According to r2SCAN+rVV10, orthorhombic CsCdHSe2 in Cmme has a principal component of the electric field gradient at the cesium site of 6.10 ×10²¹ V/m², an EFG asymmetry parameter η at the Cs site of 0.30, a magnitude of the Cs quadrupole coupling constant of 0.506 MHz, a highest Cs NQR frequency of 0.107 MHz, a principal component of the electric field gradient at the cadmium site of 4.41 ×10²¹ V/m² and an EFG asymmetry parameter η at the Cd site of 0.06.

According to DFT-HSE06, monoclinic BaTh(PO4)2 in C2/c has a calculated E_g^dir of 7.50 eV, a calculated E_g^SOC of 7.46 eV and a calculated direct band gap with SOC of 7.46 eV.

At the DFT-r2SCAN level, β-CeZnPO shows a magnetization M of 0.00 μB/atom.

According to DFT-r2SCAN, SrHoCuS3 in Cmcm (remark: 4f levels left out) has a distance to the convex hull of 0.0 meV/atom and a density of 5.29 g/cm^3.